At the HSE06 hybrid DFT level, an Si2=N• dangling bond near the Si3N4/polar Al0.25Ga0.75N interfaces (3.3 Å into the amorphous Si3N4 from interface 1, the metal face, (0001), of Al0.25Ga0.75N against Si3N4, total charge 0, reaction: N• + H2 → N-H + H) (remark: one path at one site in one model; not checked against measurements) shows an activation barrier in the forward direction of 0.23 eV, a reverse barrier of 0.81 eV and an E_FS − E_IS of -0.58 eV.

According to LC-ωPBE, a Si dangling bond (backed by three Si, a centre of the Pb family) near the interface of SiO2:N on Si(001) (1.0 Å into the Si from interface 1, total charge 0, reaction: Si• + H2 → Si-H + H) (remark: one path at one site in one model; the released atom ends up bonded, not free; the same calculation in HSE06 missed its lab check) has an activation barrier in the forward direction of 0.54 eV, a reverse barrier of 0.46 eV and an E_FS − E_IS of 0.09 eV.

According to HISS, O vacancy in the vicinity of the a-InGaZnO4/a-Al2O3 interface (2.0 Å into the amorphous Al2O3 from interface 1, total charge +2, reaction: H in the O vacancy + H on a nearby anion → the vacancy + H2) (remark: one path at one site in one model; not checked against measurements) has an activation barrier in the forward direction of 1.72 eV, a reverse barrier of 0.49 eV and an E_FS − E_IS of 1.22 eV.

According to HSE06 hybrid DFT, a regular O atom near the interface of amorphous HfO2 on amorphous In3GaZn2O8 (0.1 Å into the amorphous HfO2 from interface 2, total charge +1, reaction: O-H → H on another O, sought towards the channel's middle) (remark: one path at one site in one model; an end point may not be fully relaxed; may include a change elsewhere in the stack; not checked against measurements) has an activation barrier in the forward direction of 0.30 eV, a reverse barrier of 0.85 eV and an E_FS − E_IS of -0.55 eV.

At the r2SCAN meta-GGA level, O vacancy in the vicinity of the a-InGa3Zn2O8/a-Al2O3 interface (0.3 Å into the amorphous InGa3Zn2O8 from interface 1, total charge 0, reaction: the O vacancy + H2 → 2 H on its cations) (remark: one path at one site in one model; not checked against measurements) shows an activation barrier in the forward direction of 1.39 eV.

At the HSE06 hybrid DFT level, a near-interface Ga dangling bond with three N back-bonds at SiO2 on both polar faces of GaN (0.7 Å into the GaN from interface 1, the Ga face, (0001), of GaN against SiO2, total charge 0, reaction: Ga• + NH3 → Ga-NH2 + H) (remark: one path at one site in one model; the dangling bond's spin starts on another atom; the released atom ends up bonded, not free; not checked against measurements) shows an activation barrier in the forward direction of 1.39 eV, a reverse barrier of 0.03 eV and an E_FS − E_IS of 1.36 eV.

At the r2SCAN+rVV10 level, a Si dangling bond (backed by two Si and one O) near the interface of HfO2 on Si(001) (0.4 Å into the Si from interface 1, the upper (001) face of Si against HfO2, total charge 0, reaction: Si• + H2O → Si-OH + H) (remark: one path at one site in one model; the released atom ends up bonded, not free; not checked against measurements) shows an activation barrier in the forward direction of 1.30 eV, a reverse barrier of 1.62 eV and an E_FS − E_IS of -0.32 eV.

At the HSE06 hybrid DFT level, normal O site near the interface of an amorphous HfO2 film on amorphous InGaZnO4 (1.8 Å into the amorphous HfO2 from interface 2, total charge +1, reaction: O-H → H on another O, sought towards the channel's middle) (remark: one path at one site in one model; not checked against measurements) shows an activation barrier in the forward direction of 0.85 eV.

According to r2SCAN+rVV10, a regular In-O bond near the interface of amorphous SiO2 on amorphous InGaZnO4 (model 2) (0.2 Å into the amorphous SiO2 from interface 2, total charge 0, reaction: In-O + H2O → In-OH + H-O) (remark: one path at one site in one model; the bonds that change differ from those named; the reactants have a lower arrangement; not checked against measurements) has an activation barrier in the forward direction of 0.72 eV and an E_FS − E_IS of 0.16 eV.

At the HISS level, normal O site near the interface of an amorphous HfO2 film on amorphous InGa3Zn2O8 (5.5 Å into the amorphous HfO2 from interface 2, total charge +1, reaction: O-H → H on another O, sought towards the channel's middle) (remark: one path at one site in one model; not checked against measurements) shows an activation barrier in the forward direction of 0.01 eV, a reverse barrier of 0.76 eV and an E_FS − E_IS of -0.75 eV.

According to HISS, a Si dangling bond backed by three Si atoms near the interface of SiO2 on Si0.75Ge0.25(001) under strain to Si (0.8 Å into the Si0.75Ge0.25 from interface 2, total charge 0, reaction: Si• + HCl → Si-Cl + H) (remark: one path at one site in one model; the released atom ends up bonded, not free; not checked against measurements) has an activation barrier in the forward direction of 0.56 eV, a reverse barrier of 1.41 eV and an E_FS − E_IS of -0.85 eV.

According to r2SCAN meta-GGA, an As dangling bond (backed by one Al, one Ga and one In) near the interface of Al2O3 on As-terminated In0.5Ga0.5As(001) (1.1 Å into the In0.5Ga0.5As from interface 1, the upper As-terminated (001) face of In0.5Ga0.5As against Al2O3, total charge 0, reaction: As• + H2 → As-H + H) (remark: one path at one site in one model; the released atom ends up bonded, not free; not checked against measurements) has an activation barrier in the forward direction of 0.68 eV, a reverse barrier of 1.00 eV and an E_FS − E_IS of -0.31 eV.

At the r2SCAN meta-GGA level, an O dangling bond (backed by one Si) near the interface of SiO2 on the polar faces of 4H-SiC (3.3 Å into the amorphous SiO2 from interface 1, the Si face, (0001), of 4H-SiC against SiO2, total charge 0, reaction: O-H → bare O + H in a nearby bond) (remark: one path at one site in one model; the bonds that change differ from those named; not checked against measurements) shows an activation barrier in the forward direction of 2.60 eV, a reverse barrier of 0.94 eV and an E_FS − E_IS of 1.66 eV.

According to HISS, an Si2=N• dangling bond near the Si3N4/Si(001) interface (1.6 Å into the amorphous Si3N4 from interface 2, total charge +1, reaction: N-H → bare N + H in a nearby bond) (remark: one path at one site in one model; a carrier stays in the bands, so the reacting atoms have another charge; not checked against measurements) has an activation barrier in the forward direction of 3.58 eV.

At the RPBE level, O vacancy in the vicinity of the a-Al2O3/a-HfO2 interface (1.9 Å into the amorphous HfO2 from interface 1, total charge 0, reaction: the O vacancy + H2 → 2 H on its cations) (remark: one path at one site in one model; not checked against measurements) shows an activation barrier in the forward direction of 0.09 eV, a reverse barrier of 1.22 eV and an E_FS − E_IS of -1.13 eV.

According to HISS, an unsaturated bond on a Ga atom bonded to three N atoms, close to the interface of Al2O3 on Al0.25Ga0.75N(0001) (0.9 Å into the Al0.25Ga0.75N from interface 1, the Ga face, (0001), of Al0.25Ga0.75N against Al2O3, total charge 0, reaction: Ga-H + H′2 → Ga-H′ + HH′) (remark: one path at one site in one model; not checked against measurements) has an activation barrier in the forward direction of 1.26 eV, a reverse barrier of 1.61 eV and an E_FS − E_IS of -0.35 eV.

At the HSE06 hybrid DFT level, a Ga dangling bond (two As and one O neighbours) near the interface of Al2O3 on Ga-terminated GaAs(001) (0.5 Å into the GaAs from interface 2, the lower cation-terminated (001) face of GaAs against Al2O3, total charge 0, reaction: Ga-H → bare Ga + H in a nearby bond) (remark: one path at one site in one model; not checked against measurements) shows an activation barrier in the forward direction of 2.53 eV, a reverse barrier of 0.22 eV and an E_FS − E_IS of 2.31 eV.

At the HISS level, regular network Si-O bond near the interface of a-SiO2 with an a-HfO2 overlayer (1.3 Å into the amorphous SiO2 from interface 1, total charge 0, reaction: Si-O + HF → Si-F + H-O) (remark: one path at one site in one model; an end point may not be fully relaxed; more than one step, with one saddle converged; the path dips below its start; not checked against measurements) shows an activation barrier in the forward direction of 1.34 eV.

According to r2SCAN+rVV10, regular network Al-O bond near the interface of a-InGaZn4O7 with an a-Al2O3 overlayer (2.9 Å into the amorphous Al2O3 from interface 1, total charge 0, reaction: Al-O + H2 → Al-H + H-O) (remark: one path at one site in one model; the reactants have a lower arrangement; not checked against measurements) has an activation barrier in the forward direction of 0.14 eV and an E_FS − E_IS of 0.00 eV.

According to HSE06 hybrid DFT, normal O site near the interface of an amorphous Al2O3 film on amorphous In3GaZn2O8 (2.3 Å into the amorphous In3GaZn2O8 from interface 1, total charge +1, reaction: O-H → H on another O, sought towards the channel's middle) (remark: one path at one site in one model; an end point may not be fully relaxed; the reactants have a lower arrangement; not checked against measurements) has an activation barrier in the forward direction of 0.12 eV and an E_FS − E_IS of -0.81 eV.

At the HISS level, V_O near the Si4O5N2/Si(001) interface (0.8 Å into the amorphous Si4O5N2 from interface 1, total charge 0, reaction: among the atoms of Si-Si + H2, a step that breaks H-H and forms Si-H and Si-H) (remark: one path at one site in one model; a more direct path may be much lower; not checked against measurements) shows an activation barrier in the forward direction of 0.73 eV and a reverse barrier of 3.24 eV.

At the r2SCAN+rVV10 level, V_O near the interface of HfO2/SiO2 on Si0.75Ge0.25(001) pseudomorphically strained to Si (1.2 Å into the amorphous SiO2 from interface 1, the upper (001) face of Si0.75Ge0.25 against SiO2, total charge 0, reaction: Si-Si + H2 → Si-H + H-Si) (remark: one path at one site in one model; not checked against measurements) shows an activation barrier in the forward direction of 2.08 eV, a reverse barrier of 3.15 eV and an E_FS − E_IS of -1.06 eV.

At the HISS level, a single O vacancy near where noncrystalline Al2O3 meets the (11-20) face of ZnO (0.5 Å into the amorphous Al2O3 from interface 1, total charge +2, reaction: H in the O vacancy + H on a nearby anion → the vacancy + H2) (remark: one path at one site in one model; not checked against measurements) shows an activation barrier in the forward direction of 0.88 eV.

According to r2SCAN+rVV10, an O-vacancy defect near the Hf0.5Zr0.5O2(100) (orthorhombic)/SiO2 (amorphous) interface (0.6 Å into the amorphous SiO2 from interface 1, total charge 0, reaction: among the atoms of the O vacancy + H2, a step that breaks Zr-H, Hf-H and Si-H and forms Zr-H, Hf-H and Si-H) (remark: one path at one site in one model; a more direct path may be much lower; not checked against measurements) has an activation barrier in the forward direction of 1.74 eV and a reverse barrier of 1.74 eV.